With r2SCAN + Boltzmann transport with a constant mean free path, we obtain for orthorhombic AsCuPtS2 in #36 (DFT-r2SCAN optimised structure, a_0 < c_0 < b_0) (remark: this method missed its lab check; its Fermi surface is small, so slight doping could change this greatly; it has a gap, or nearly one, in some functional, so may be no metal) a Hall carrier concentration n_H at 295 K (from the magnitude of the mean R_H) of 0.0230 ×10²² cm⁻³ and a Hall mobility at 295 K divided by the mean free path in nm of 6.73 cm2/V·s. Calculations on alpha-Ta (r²SCAN geometry) with LAK + Boltzmann transport with a constant mean free path (remark: the same calculation in r2SCAN missed its lab check) yield a Hall carrier concentration n_H at 295 K (from the magnitude of the mean R_H) of 6.58 ×10²² cm⁻³ and a Hall mobility at 295 K divided by the mean free path in nm of 2.09 cm2/V·s. Calculations on body-centered cubic Li (r²SCAN geometry) with LAK + Boltzmann transport with a constant mean free path (remark: the same calculation in r2SCAN missed its lab check) yield a Hall carrier concentration n_H at 295 K (from the magnitude of the mean R_H) of 4.76 ×10²² cm⁻³ and a Hall mobility at 295 K divided by the mean free path in nm of 1.36 cm2/V·s. With r2SCAN + Boltzmann transport with a constant mean free path, we obtain for hexagonal Pb3SnZr5 in #193 (r²SCAN geometry) (remark: this method missed its lab check; the bands' parts of the mean Hall coefficient nearly cancel, so unequal scattering could change even its sign; so anisotropic that a polycrystal's value can lie far from the mean) a Hall carrier concentration n_H at 295 K (from the magnitude of the mean R_H) of 2.51 ×10²² cm⁻³ and a Hall mobility at 295 K divided by the mean free path in nm of 1.05 cm2/V·s. Calculations on cubic Laves phase Au2Na (r²SCAN geometry) with r2SCAN + spin-orbit coupling + Boltzmann transport with a constant mean free path (remark: the same calculation in r2SCAN missed its lab check) yield a Hall carrier concentration n_H at 295 K (from the magnitude of the mean R_H) of 3.75 ×10²² cm⁻³ and a Hall mobility at 295 K divided by the mean free path in nm of 1.04 cm2/V·s. Calculations on monoclinic C5Cl2La4 in #12 (structure optimized with r2SCAN, axes chosen so that a > c > b) with PBEsol + Boltzmann transport with a constant mean free path (remark: the same calculation in r2SCAN missed its lab check) yield a Hall carrier concentration n_H at 295 K (from the magnitude of the mean R_H) of 1.38 ×10²² cm⁻³ and a Hall mobility at 295 K divided by the mean free path in nm of 1.55 cm2/V·s. With r2SCAN + spin-orbit coupling + Boltzmann transport with a constant mean free path, we obtain for tetragonal Cd2Ga2Sr in #139 (r²SCAN geometry) (remark: the same calculation in r2SCAN missed its lab check) a Hall carrier concentration n_H at 295 K (from the magnitude of the mean R_H) of 3.38 ×10²² cm⁻³ and a Hall mobility at 295 K divided by the mean free path in nm of 1.24 cm2/V·s. Calculations on MoSi2-type Au2Al in I4/mmm (r2SCAN structure) with LAK + Boltzmann transport with a constant mean free path (remark: the same calculation in r2SCAN missed its lab check; the lattice has imaginary phonons at 295 K in one or more functionals) yield a Hall carrier concentration n_H at 295 K (from the magnitude of the mean R_H) of 3.71 ×10²² cm⁻³ and a Hall mobility at 295 K divided by the mean free path in nm of 1.52 cm2/V·s. With HSE06 + Boltzmann transport with a constant mean free path, we obtain for Y3AlC in Pm-3m (r2SCAN structure) (remark: the same calculation in r2SCAN missed its lab check; its Fermi surface is small, so slight doping could change this greatly) a Hall carrier concentration n_H at 295 K (from the magnitude of the mean R_H) of 0.0402 ×10²² cm⁻³ and a Hall mobility at 295 K divided by the mean free path in nm of 7.36 cm2/V·s. With PBEsol + Boltzmann transport with a constant mean free path, we obtain for PdBi in P63/mmc (r2SCAN structure) (remark: the same calculation in r2SCAN missed its lab check) a Hall carrier concentration n_H at 295 K (from the magnitude of the mean R_H) of 5.21 ×10²² cm⁻³ and a Hall mobility at 295 K divided by the mean free path in nm of 1.17 cm2/V·s. With PBEsol + Boltzmann transport with a constant mean free path, we obtain for rhombohedral As2BaCu4 in #166 (r²SCAN geometry) (remark: the same calculation in r2SCAN missed its lab check) a Hall carrier concentration n_H at 295 K (from the magnitude of the mean R_H) of 2.95 ×10²² cm⁻³ and a Hall mobility at 295 K divided by the mean free path in nm of 0.841 cm2/V·s. Calculations on MoSi2-type PdTi2 (r²SCAN geometry) with HSE06 + Boltzmann transport with a constant mean free path (remark: the same calculation in r2SCAN missed its lab check) yield a Hall carrier concentration n_H at 295 K (from the magnitude of the mean R_H) of 11.0 ×10²² cm⁻³ and a Hall mobility at 295 K divided by the mean free path in nm of 0.511 cm2/V·s. With HSE06 + Boltzmann transport with a constant mean free path, we obtain for tetragonal HLiPd in #123 (r²SCAN geometry) (remark: the same calculation in r2SCAN missed its lab check) a Hall carrier concentration n_H at 295 K (from the magnitude of the mean R_H) of 5.65 ×10²² cm⁻³ and a Hall mobility at 295 K divided by the mean free path in nm of 0.718 cm2/V·s. Calculations on tetragonal Ca4In2N in #141 (r²SCAN geometry) with PBEsol + Boltzmann transport with a constant mean free path (remark: the same calculation in r2SCAN missed its lab check; so anisotropic that a polycrystal's value can lie far from the mean) yield a Hall carrier concentration n_H at 295 K (from the magnitude of the mean R_H) of 0.443 ×10²² cm⁻³ and a Hall mobility at 295 K divided by the mean free path in nm of 4.03 cm2/V·s. Calculations on LaCuAl3 in I4mm (r2SCAN structure) with LAK + Boltzmann transport with a constant mean free path (remark: the same calculation in r2SCAN missed its lab check) yield a Hall carrier concentration n_H at 295 K (from the magnitude of the mean R_H) of 1.48 ×10²² cm⁻³ and a Hall mobility at 295 K divided by the mean free path in nm of 2.08 cm2/V·s. Calculations on L12 Pt3Sn in #221 (r²SCAN geometry) with r2SCAN + spin-orbit coupling + Boltzmann transport with a constant mean free path (remark: the same calculation in r2SCAN missed its lab check; the lattice has imaginary phonons at 295 K in one or more functionals; the mean Hall coefficient's sign depends on the scattering that is assumed) yield a Hall carrier concentration n_H at 295 K (from the magnitude of the mean R_H) of 0.438 ×10²² cm⁻³ and a Hall mobility at 295 K divided by the mean free path in nm of 3.86 cm2/V·s. Calculations on L12 MgAg3 in Pm-3m (r2SCAN structure) with r2SCAN + Boltzmann transport with a constant mean free path (remark: this method missed its lab check; the bands' parts of the mean Hall coefficient nearly cancel, so unequal scattering could change even its sign) yield a Hall carrier concentration n_H at 295 K (from the magnitude of the mean R_H) of 19.5 ×10²² cm⁻³ and a Hall mobility at 295 K divided by the mean free path in nm of 0.372 cm2/V·s. With LAK + Boltzmann transport with a constant mean free path, we obtain for L21 Ni2ScSn (r²SCAN geometry) (remark: the same calculation in r2SCAN missed its lab check) a Hall carrier concentration n_H at 295 K (from the magnitude of the mean R_H) of 2.40 ×10²² cm⁻³ and a Hall mobility at 295 K divided by the mean free path in nm of 1.92 cm2/V·s. Calculations on hexagonal AsPtY in #194 (r²SCAN geometry) with r2SCAN + Boltzmann transport with a constant mean free path (remark: this method missed its lab check; the bands' parts of the mean Hall coefficient nearly cancel, so unequal scattering could change even its sign; so anisotropic that a polycrystal's value can lie far from the mean) yield a Hall carrier concentration n_H at 295 K (from the magnitude of the mean R_H) of 2.32 ×10²² cm⁻³ and a Hall mobility at 295 K divided by the mean free path in nm of 0.867 cm2/V·s. Calculations on HfSiSe in P4/nmm (r2SCAN structure) with PBEsol + Boltzmann transport with a constant mean free path (remark: the same calculation in r2SCAN missed its lab check; so anisotropic that a polycrystal's value can lie far from the mean) yield a Hall carrier concentration n_H at 295 K (from the magnitude of the mean R_H) of 0.311 ×10²² cm⁻³ and a Hall mobility at 295 K divided by the mean free path in nm of 6.38 cm2/V·s. With PBEsol + Boltzmann transport with a constant mean free path, we obtain for Mo2Zr Laves phase (r²SCAN geometry) (remark: the same calculation in r2SCAN missed its lab check) a Hall carrier concentration n_H at 295 K (from the magnitude of the mean R_H) of 23.5 ×10²² cm⁻³ and a Hall mobility at 295 K divided by the mean free path in nm of 0.226 cm2/V·s. With PBEsol + Boltzmann transport with a constant mean free path, we obtain for safflorite (As2Co) in #58 (r²SCAN geometry, c < a < b setting) (remark: the same calculation in r2SCAN missed its lab check; so anisotropic that a polycrystal's value can lie far from the mean) a Hall carrier concentration n_H at 295 K (from the magnitude of the mean R_H) of 82.8 ×10²² cm⁻³ and a Hall mobility at 295 K divided by the mean free path in nm of 0.0336 cm2/V·s. With LAK + Boltzmann transport with a constant mean free path, we obtain for Pd3Te2 in Cmcm (r2SCAN structure, axes a < c < b) (remark: the same calculation in r2SCAN missed its lab check; so anisotropic that a polycrystal's value can lie far from the mean) a Hall carrier concentration n_H at 295 K (from the magnitude of the mean R_H) of 3.90 ×10²² cm⁻³ and a Hall mobility at 295 K divided by the mean free path in nm of 1.22 cm2/V·s. With PBEsol + Boltzmann transport with a constant mean free path, we obtain for cubic P3Ti4 in #220 (r²SCAN geometry) (remark: the same calculation in r2SCAN missed its lab check) a Hall carrier concentration n_H at 295 K (from the magnitude of the mean R_H) of 1.83 ×10²² cm⁻³ and a Hall mobility at 295 K divided by the mean free path in nm of 2.08 cm2/V·s.